Simulation summary

HSE06 predicts that the (010) facet of MgCdZnSe3 [No. 44] (film thickness 8.3 Å) has a theoretical direct gap Eg,dir of 2.771 eV.

LDA predicts that Sb substituting for S (site 3 of 3) in In7GaSe5S3 [P3m1] (1 in 12) has a M_tot per cell of 0.960 μ_B and a largest local spin magnetic moment μ_spin of 0.298 μ_B.

WC gives the (001) facet of Rh4InSn6 [No. 121] (film thickness 9.7 Å) a theoretical bandgap energy of 0.00 eV.

HSE06 gives the (010) facet of zinc tin trioxide (ZnSnO3) [No. 30] (film thickness 3.9 Å) a valence band maximum below the vacuum level of 7.14 eV.

r2SCAN gives Sr2RuH6 [No. 225] an E_f of -0.70 eV/atom.

PBEsol gives Ir3Se2Te4 [No. 12] an E_f of -0.33 eV/atom.

PBEsol+SOC predicts that Ga substituting for Fe (next to 8 Fe) in Fe3Al [Fm-3m] (16.7% Ga) (remark: doubtful: the cells may differ in a second way, such as a distortion that only some of them made, so their differences needn't come from the stated change) has a DOS near EF (about ±0.4 eV) of 1.032 states/eV per atom, a M_tot per cell of 9.741 μ_B and a largest local spin magnetic moment μ_spin of 2.505 μ_B.

r2SCAN predicts that the (10-10) facet of FeCo4Pt [No. 191] (film thickness 13.8 Å) has a net magnetic moment μ of 1.83 μB per atom.

PBEsol gives neutral H in an interstitial position (H_i) in RbCrCl3 [No. 15] (supercell size: 40 atoms, reference: pure elements) (remark: not the ground state) a defect formation energy of 0.53 eV.

SOGGA gives CaCuAuSiSe4 [No. 5] (remark: doubtful: the gap is so narrow that the bands may be inverted) a directional harmonic mean hole mass ⟨1/mh*⟩⁻¹ of 0.498 m0.

r2SCAN predicts that the (100) facet of LaYSbO2 [No. 107] (film thickness 9.8 Å) has a mean nearest-neighbour (NN) spacing of 2.415 Å, a film thickness t from the outermost nuclear positions of 8.022 Å and a shortest interatomic distance of 2.088 Å.

r2SCAN gives the (100) facet of W2IrRh [No. 139] (film thickness 9.7 Å) a surface energy γ of 3.52 J/m^2.

r2SCAN predicts that ZrTaCoSi2 [I-4m2] has an elastic stiffness constant C13 of 121.5 GPa, an elastic stiffness constant C33 of 303.6 GPa, an elastic stiffness constant C44 of 55.80 GPa, a largest local spin magnetic moment μ_spin of 1.533 μ_B, a Poisson's ratio from the Hill-averaged bulk and shear moduli of 0.329 and a speed of sound (longitudinal, polycrystalline) of 5.575 km s⁻¹.

r2SCAN gives a neutral Y vacancy (next to 7 Ag and 1 Ga) in Y4Ag3Ga [R-3m] (32-atom cell) a mean radial shift ⟨Δr⟩ of the defect's first neighbours (negative if inward) of 0.129 Å and a maximum host-atom displacement of 0.297 Å.

PBEsol predicts that Ag on the Pd site (AgPd) (12-fold site) in Pd5Al2 [No. 15] (1/20 substitution) has a substitutional energy of 0.66 eV.

vdW-DF2 predicts that a neutral Ge vacancy defect (VGe) in La3RhAl3Ge2 [No. 157] (supercell size: 27 atoms, reference: pure elements) (remark: doubtful: it includes the strain energy of another functional's geometry) has a defect formation energy of 1.51 eV.

HSE06 gives a neutral Zn-on-Cu antisite (site 1 of 2) in PtCu6Zn [P4/mmm] (32-atom cell) a DOS near EF (about ±0.4 eV) of 0.216 states/eV per atom.

HSE06 predicts that a (0001) film of Ir (about 13 Å thick, with Pd for the outermost Ir) has a DOS near EF (about ±0.2 eV) of 0.898 states/eV per atom.

r2SCAN+SOC gives V3Mo4 [R-3] a DOS near EF (about ±0.4 eV) of 0.720 states/eV per atom.

r2SCAN predicts that S on the O site (SO) (site 3 of 4) in K2CdP2O7 [No. 15] (1/14 substitution) has a substitutional energy of 3.41 eV.

r2SCAN predicts that the (11-20) surface of ScSe [P-6m2] (16.3 Å film) has a DOS near EF (about ±0.2 eV) of 0.947 states/eV per atom.

HSE06 predicts that a (100) film of CaVO3 (about 8 Å thick, with S for the outermost O) has a largest local spin magnetic moment μ_spin of 1.338 μ_B.

HSEsol gives the (010) facet of Ca3Ni2Ga3 [No. 12] (film thickness 4.1 Å) a theoretical bandgap energy of 0.00 eV.

SG4 predicts that the (010) facet of Pb7S5Se2 [No. 2] (film thickness 8.5 Å) (remark: doubtful: it includes the strain energy of another functional's geometry) has a surface energy γ of 0.43 J/m^2.

SevenNet-l3i5 (machine-learned potential) gives Ru3Ir2Ni [No. 156] a cell volume per atom of 14.0 Å³ per atom.

r2SCAN predicts that Pb6Cd2TeSSe6 [No. 107] (remark: doubtful: the cell and its end members may not have kept one structure) has a Pb3CdSSe3–Pb3CdTeSe3 mixing energy (P4mm endmembers as reference) of 5.098 meV atom⁻¹.

LDA gives BaRh2In5 [No. 71] (remark: doubtful: it includes the strain energy of another functional's geometry) an E_f of -0.43 eV/atom.

HSE06 gives the (010) facet of VCoNi2Si5 [No. 44] (film thickness 7.6 Å) a theoretical bandgap energy of 0.00 eV.

r2SCAN predicts that neutral Pt on the Sc site (PtSc) (4-fold site) in Sc6PtSe2 [No. 189] (cell size N_atoms = 27) has a mean radial shift ⟨Δr⟩ of the defect's first neighbours (negative if inward) of 0.124 Å and a maximum host-atom displacement of 0.616 Å.

MS-PBEl predicts that ordered CaAl3.5Ga0.5 [No. 21] (remark: doubtful: it includes the strain energy of another functional's geometry) has an E_f of -0.20 eV/atom.

r2SCAN gives the (11-20) facet of Cu2Al3 [No. 164] (film thickness 6.1 Å) a mean nearest-neighbour (NN) spacing of 2.478 Å, a film thickness t from the outermost nuclear positions of 4.471 Å and a shortest interatomic distance of 2.458 Å.

MVS gives a free-standing 2D crystal of In2Sb2Se3Te3 [No. 12] (1 monolayer) a workfunction of 5.60 eV.